Calculated properties

We ran r2SCAN meta-GGA on Cu2CoSnSe4 (I-42m) and found that its computed band gap is 0.0 eV.